DFT results

| Crystal | Space group | Functional | Result |
|---|---|---|---|
| CaAlAs | Pnma | r²SCAN | electronic density of states at the Fermi level N(EF) 0.079 per eV per atom |
| USeS | Pnma | r²SCAN | partial DOS of U 6d states at EF per eV and U atom 0.001; partial DOS of U 5f states at EF per eV and U atom 0.041; partial DOS of Se 4p states at EF per eV and Se atom 0.004; partial DOS of S 3p states at EF per eV and S atom 0.002 |
| La2NiScO6 | P21/c | r2SCAN+U | formation enthalpy -3.2 eV atom⁻¹ |
| Ca6In5 | Immm | r²SCAN | In 5s orbital occupancy per atom 1.6; DOS-weighted average of E − EF over occupied In 5s states -5.20 eV; In 5p orbital occupancy per atom 2.9; DOS-weighted average of E − EF over occupied In 5p states -1.36 eV |
| Ba2Pd6AuSi | C2/m | r²SCAN | N(EF) with SOC 0.33 per eV per atom |
| Ca2Ni5Zn5 | Pmmm | r²SCAN | unscreened free-electron (Drude) plasma energy 4.66 eV; minimum Drude plasma frequency over polarization directions 3.23 eV; energy of the lowest plasmon mode 6.91 eV; Q_LSP (−ε′/ε″) at 633 nm 0.70; αs (opaque sample) 35 %; visible light transmittance of a 10 nm film 37 % |
| BaBe2H6 | C2/c | r²SCAN | volume 10 Å³/atom |
| LaY2Mg3Rh2Pt | Amm2 | r²SCAN | average La Bader charge 1.23 e; average Y Bader charge 1.59 e; average Mg Bader charge 1.40 e; average Rh Bader charge -2.59 e; average Pt Bader charge -3.44 e |
| Co2Ni5Pt2 | C2/m | r²SCAN | electronic density of states at the Fermi level N(EF) 0.94 per eV per atom |
| Zr2Rh | Pnma | r²SCAN | ε2^inter(3 eV) 16; ε2^inter(5 eV) 11 |
| MoPd5 | Cmmm | r²SCAN | normalized volume derivative of the magnetic moment, (V/M)(dM/dV) 6.11; hydrostatic bulk modulus 198 GPa |
| MnInWO6 | P42nm | r2SCAN+U | Mn-site Vzz -9.41 ×10²¹ V/m²; ηQ(Mn) 0.22; Mn quadrupolar coupling magnitude 75.1 MHz; highest nuclear quadrupole resonance frequency of manganese 22.3 MHz; In-site Vzz -2.70 ×10²¹ V/m²; ηQ(In) 0.68 |